Formula  Space group  Theory  Result
SrLa2As3  P-3m1  r²SCAN+rVV10  absolute value of the nuclear quadrupole coupling constant of lanthanum 8.25 MHz; frequency of the uppermost La NQR line 1.77 MHz
CsRb4NaBi2  P-6m2  r²SCAN+rVV10  absolute value of the nuclear quadrupole coupling constant of sodium 2.97 MHz; frequency of the uppermost Na NQR line 1.49 MHz
RbNaReBr6  P-31c  r²SCAN+rVV10  absolute value of the nuclear quadrupole coupling constant of sodium 0.832 MHz; frequency of the uppermost Na NQR line 0.416 MHz; EFG Vzz (Re) -0.74 ×10²¹ V/m²; Re quadrupolar asymmetry parameter ηQ 0.00; absolute value of the nuclear quadrupole coupling constant of rhenium 34.5 MHz; frequency of the uppermost Re NQR line 10.3 MHz
SrLaPd4Si4  P4/mmm, no. 123  DFT-r2SCAN  absolute value of the nuclear quadrupole coupling constant of lanthanum 1.64 MHz; frequency of the uppermost La NQR line 0.352 MHz; EFG Vzz (Pd) 1.87 ×10²¹ V/m²; Pd quadrupolar asymmetry parameter ηQ 0.21; absolute value of the nuclear quadrupole coupling constant of palladium 29.9 MHz; frequency of the uppermost Pd NQR line 8.89 MHz